Simulation summary

Q: What does r²SCAN+rVV10 with HSE06 band edges give for C2/m Ga2O3(100) on P42/mnm MgF2(100)?
A: The valence offset (film less substrate) is 2.40 eV and the conduction offset (film less substrate) is -3.06 eV.

Q: What does r²SCAN+rVV10 with HSE06 band edges give for rhombohedral B6P (01-12) covered by trigonal MgO2H2 (0001)?
A: The valence offset (film less substrate) is 0.772 eV and the conduction offset (film less substrate) is 4.11 eV.

Q: What does r²SCAN+rVV10 with HSE06 band edges give for InSe (0001) [P6_3/mmc] covered by cubic RbAu (110)?
A: The valence offset (film less substrate) is 2.00 eV and the conduction offset (film less substrate) is 1.06 eV.

Task: estimate the r²SCAN+rVV10 with HSE06 band edges result for trigonal SrZn2As2 (0001) covered by hexagonal WSe2 (0001).
Answer: valence offset (film less substrate) -0.470 eV and conduction offset (film less substrate) -0.142 eV

Task: estimate the r²SCAN+rVV10 with HSE06 band edges result for I-42d ZnCN2(110) on Fd-3m Si(100), fit 2.
Answer: valence offset (film less substrate) -2.66 eV and conduction offset (film less substrate) 1.15 eV

Task: estimate the r²SCAN+rVV10 with HSE06 band edges result for zinc-blende AlSb (110) covered by cubic Li2Se (110).
Answer: valence offset (film less substrate) -2.12 eV and conduction offset (film less substrate) -0.00243 eV

Q: What does r²SCAN+rVV10 with HSE06 band edges give for trigonal SnSe2 (0001) covered by cubic GaP (111)B?
A: The valence offset (film less substrate) is 0.867 eV and the conduction offset (film less substrate) is 1.81 eV.

Q: What does r²SCAN+rVV10 with HSE06 band edges give for R-3m Ca2PI(10-14) on Pm-3m BaSnO3(110)?
A: The valence offset (film less substrate) is 2.52 eV and the conduction offset (film less substrate) is 2.26 eV.

Task: estimate the r²SCAN+rVV10 with HSE06 band edges result for P42/nmc ZrO2(100) on R-3m B6O(01-12).
Answer: valence offset (film less substrate) -2.82 eV and conduction offset (film less substrate) 0.0699 eV

Q: What does r²SCAN+rVV10 with HSE06 band edges give for pyrochlore La2Zr2O7 (110) covered by pyrochlore Ca2Ta2O7 (110)?
A: The valence offset (film less substrate) is 1.51 eV and the conduction offset (film less substrate) is -0.328 eV.

Task: estimate the r²SCAN+rVV10 with HSE06 band edges result for I-4 ZnGa2Te4(001) on Pm-3m BaSnO3(110), fit 4.
Answer: valence offset (film less substrate) 2.37 eV and conduction offset (film less substrate) 1.32 eV

Q: What does r²SCAN+rVV10 with HSE06 band edges give for orthorhombic CaBr2 (110) covered by trigonal BaMg2Bi2 (0001)?
A: The valence offset (film less substrate) is 4.58 eV and the conduction offset (film less substrate) is -0.732 eV.

Task: estimate the r²SCAN+rVV10 with HSE06 band edges result for tetragonal CuGaSe2 (101) covered by tetragonal SrWO4 (101).
Answer: valence offset (film less substrate) -3.36 eV and conduction offset (film less substrate) 1.22 eV

Q: What does r²SCAN+rVV10 with HSE06 band edges give for chalcopyrite CuBS2 (101) covered by monoclinic HfZrO4 (001) [ferroelectric hafnia (100)]?
A: The valence offset (film less substrate) is -3.12 eV and the conduction offset (film less substrate) is -0.134 eV.

Task: estimate the r²SCAN+rVV10 with HSE06 band edges result for Fd-3m Si(110) on P42/mnm SnO2(110).
Answer: valence offset (film less substrate) 2.80 eV and conduction offset (film less substrate) 1.06 eV

Task: estimate the r²SCAN+rVV10 with HSE06 band edges result for cubic InSb (110) covered by hexagonal BN (0001).
Answer: valence offset (film less substrate) -2.26 eV and conduction offset (film less substrate) 3.04 eV